At the DD-PBE0 on HSE06 geometries level, a Pt substitutional on Ga (PtGa) in monoclinic InGaZnO₄ (space group P2/m) (Ga and Zn ordered in rows, charge +2, spin 1/2, about C1 symmetry, nucleus: Pt with 5 O at 1.85 to 2.03 Å, part of the defect and with the most spin) (remark: transition-metal guests' couplings missed their lab check; much of the isotropic part may be the PAW potential's error; the orbital term is left out, and may be large) shows an isotropic ¹⁹⁵Pt hyperfine coupling a of -984 MHz.
At the PBEsol on HSE06 geometries level, the Pt-F pair (Pt_Si–Fᵢ) in diamond cubic Si (space group Fd3̄m) (charge 0, spin 1/2, about Cs symmetry, nucleus: Pt with 4 Si at 2.25 to 2.35 Å, part of the defect and with the most spin) (remark: transition-metal guests' couplings missed their lab check; not a gapped ground state in this method; sensitive to the k-mesh; much of the isotropic part may be the PAW potential's error; the orbital term is left out, and may be large) shows an isotropic ¹⁹⁵Pt hyperfine coupling a of -117 MHz.
According to DD-PBE0 on HSE06 geometries, Pt in an interstitial position (Ptᵢ) in beta-Si₃N₄ (charge -1, spin 1/2, about C3h symmetry, nucleus: Pt with 9 N at 2.55 to 2.93 Å and 3 Si at 2.58 Å, part of the defect and with the most spin) (remark: transition-metal guests' couplings missed their lab check; this charge is never the stable one; much of the isotropic part may be the PAW potential's error; the orbital term is left out, and may be large) has an isotropic ¹⁹⁵Pt hyperfine coupling a of 26348 MHz.
At the r2SCAN on HSE06 geometries level, a Pt substitutional on Si (PtSi) in quartz (SiO₂) (space group P3₂21) (charge 0, spin 1, about C2 symmetry, nucleus: Pt with 4 O at 1.87 to 1.89 Å, part of the defect and with the most spin) (remark: transition-metal guests' couplings missed their lab check; much of the isotropic part may be the PAW potential's error; the orbital term is left out, and may be large; in a test radical the isotropic part was over 25% off the all-electron value) shows an isotropic ¹⁹⁵Pt hyperfine coupling a of -321 MHz.